{"formula": "Gd2W4O15", "sg": "P21/c", "xc": "BEEF-vdW", "ρ [g/cc]": 5.87, "ΔE vs. competing phases [meV per atom]": -19}
{"formula": "CdO2Sr", "sg": "Pnma", "xc": "DFT-r2SCAN", "ρ [g/cc]": 6.37, "ΔE vs. competing phases [meV per atom]": -8, "cohesive energy (E_coh) [eV per atom]": 4.25}
{"formula": "chalcopyrite AgInSe2", "sg": "I-42d", "experimental value": "density = 5.81 g/cm³ (chalcopyrite, X-ray), cohesive energy = 3.122 eV per atom (heat of atomization)", "xc": "r2SCAN+rVV10", "ρ [g/cc]": 5.73, "ΔE vs. competing phases [meV per atom]": -18, "cohesive energy (E_coh) [eV per atom]": 3.30}
{"formula": "As16P16Si16SnZn15", "sg": "C2", "case": "NM calculation", "xc": "r2SCANh", "ρ [g/cc]": 4.14}